Simulation summary

crystal; symmetry; method; B_0 [GPa]
Hf6ZrTiN2; #225; HSE06; 150